Crystal & Symmetry & System & Method & Remark & Cell volume per atom [Å^3/atom] \\
\hline
ZrTiNb$_{4}$Cd$_{2}$ & Pmmm, #47 & periodic 2/2 multilayer & DFT (r2SCAN) & - & 18.8 \\
LaAg$_{2}$Al$_{2}$ & I4/mmm, #139 & - & TM & - & 21.0 \\
CuC$_{2}$N$_{3}$ & Cmcm, #63 & - & rev-vdW-DF2 & doubtful: it relaxed to a cell whose proportions differ from the given one's by over 8% & 13.2 \\
CaYSeS & P4mm, #99 & periodic 2/2 multilayer & DFT (r2SCAN) & - & 23.2 \\
ScNiGa & Imma, #74 & - & DFT (r2SCAN) & - & 15.0 \\
Mo$_{4}$C$_{3}$ & R$\bar{3}$m, #166 & - & DFT (r2SCAN) & - & 11.4 \\
Mo$_{2}$B$_{3}$ & Cmcm, #63 & - & DFT-PBEsol & - & 9.2 \\
KAu$_{2}$P & I$\bar{4}$2d, #122 & - & hybrid DFT (HSE06) & doubtful & 31.7 \\